Computed values

According to RPBE + defect scattering theory, an added Cu atom in CoSi2 in Fm-3m (having taken the site of one Co, which it pushed off) (remark: not checked against measurements; less reliable, as a host atom has left its site) has a residual resistivity per atomic percent in the dilute limit of 10.5 μΩ cm per at.%.